Computed values

Crystal & Case & Method & Remark & Result \\
\hline
thermal ALD of CuAl on Al/Cu-terminated η2-CuAl(001) (axes b < c < a) from Cu(hfac)(cod), then AlCl3, then H2 & doses: 10 Pa for 2 s then 100 Pa for 10 s then 100 Pa for 10 s, with 5 s purges, cod: 1,5-cyclooctadiene, hfac: hexafluoroacetylacetonate & a mean-field microkinetic model on r2SCAN+rVV10//rev-vdW-DF2 (worse than guessing on published processes) & this model missed its lab check; the precursor already loosens a ligand as it lands; the model has no sink for the precursor's carbon, so any that stays limits growth; saturation is unsure, as dense layers rebuild the surface; no growth of CuAl, with solid Al2O3 favoured; that may be false, as this functional puts deposition too far uphill & net Al gain per ALD cycle at a substrate temperature of 100 °C 0.00 atoms/nm²; net Cu gain per ALD cycle at a substrate temperature of 100 °C 0.00 atoms/nm²; net Al gain per ALD cycle at a substrate temperature of 200 °C 0.00 atoms/nm²; net Cu gain per ALD cycle at a substrate temperature of 200 °C 0.00 atoms/nm²; net Al gain per ALD cycle at a substrate temperature of 300 °C 0.00 atoms/nm²; net Cu gain per ALD cycle at a substrate temperature of 300 °C 0.0092 atoms/nm² \\
AB-type thermal ALD process (A = RuH2(PF3)4, B = Al(CH3CH(CH2)CH3)3) for RuAl on Al-terminated RuAl(100) & doses: 10 Pa for 2 s then 100 Pa for 10 s, with 5 s purges & a mean-field microkinetic model on rev-vdW-DF2 (worse than guessing on published processes) & this model missed its lab check; growth from the precursor alone may be false; the cycles deposit an excess of the co-reactant's metal, off the film's composition; the amount may depend on the film's assumed reach; the co-reactant alone keeps depositing its own metal & net Al gain per ALD cycle at a substrate temperature of 400 °C 6.6e+06 atoms/nm²; net Ru gain per ALD cycle at a substrate temperature of 400 °C 2.0 atoms/nm² \\
thermal ALD of NiAl on Al-terminated NiAl(100) from NiCp(NO), then Al(CH3)2Cl, then H2 & doses: 10 Pa for 2 s then 100 Pa for 10 s then 100 Pa for 10 s, with 5 s purges & a mean-field microkinetic model on rev-vdW-DF2 (worse than guessing on published processes) & this model missed its lab check; growth from the precursor alone may be false; the precursor already loosens a ligand as it lands; the model has no sink for the precursor's carbon, so any that stays limits growth; saturation is unsure, as dense layers rebuild the surface; the cycles deposit an excess of the co-reactant's metal, with solid AlN favoured; the co-reactant alone keeps depositing its own metal & net Al gain per ALD cycle at a substrate temperature of 400 °C 43 atoms/nm²; net Ni gain per ALD cycle at a substrate temperature of 400 °C 0.011 atoms/nm² \\